| compound | space group | case | method | result | experiment |
|---|---|---|---|---|---|
| Zr₄Pd₃PtSnGeSi₂ | Cm, #8 | - | HSE06 | formation energy from the elements -1.0 eV per atom | - |
| Pb₆STe₅(101̄0) slab | P3̄m1, #164 | 7.8-Å-thick slab | PBEsol | surface energy 0.4 J/m² | - |
| RbNaMgCdBi₂ | Pmm2, #25 | - | r²SCAN | Debye temperature from elastic constants 135.7 K | - |
| Cu2AlBSe4 | I-4 | (100) surface, 13.4 Å film | HSE06 | theoretical VBM–CBM gap 1.4 eV | - |
| Cu2SnTe3 | Cm | Ag substituting for Cu, 1 in 10 | HSE12s | electronic density of states near the Fermi level (within about 0.4 eV) 0.057 states/eV per atom | - |
| Ti₄BiN₂S | P6̄m2, #187 | - | HSE06 | electronic density of states near the Fermi level (within about 0.2 eV) 0.374 states/eV per atom | - |
| KNaPH | P3m1, #156 | - | MACE-MPA-0 (machine-learned potential) | G_VRH 9.15 GPa; VRH Young's modulus 23.83 GPa; elastic constant C11 49.21 GPa; elastic constant C12 24.81 GPa; elastic constant C13 6.85 GPa; elastic constant C33 24.31 GPa | - |
| InFe₂Co₉N₃ | P3̄m1, #164 | - | MACE-MPA-0 (machine-learned potential) | atomic volume 11 A^3/atom | - |
| In₅S₇ | C2/m, #12 | selenium incorporated on the sulfur sublattice (SeS) (site 3 of 4), on 1 of 21 sublattice sites | PBEsol | electronic density of states near the Fermi level (within about 0.4 eV) 0.153 states/eV per atom | - |
| In3N2P | Cmc21 | Ga substituting for In (site 3 of 3), 1 in 12 | r²SCAN | electronic density of states near the Fermi level (within about 0.4 eV) 0.049 states/eV per atom | - |
| ZrNiCuAl | F4̄3m, #216 | iron incorporated on the copper sublattice (FeCu), on 1 of 8 sublattice sites | PBEsol | electronic density of states near the Fermi level (within about 0.4 eV) 0.490 states/eV per atom; spin polarization near EF 1.42 % | - |
| silver chloride (AgCl) | P4₂/mnm, #136 | (100)-oriented surface, 3.5-Å-thick slab | PBEsol | ionisation energy 5.5 eV | AgCl (Fm-3m): ionisation energy = 7.55 eV (UPS) |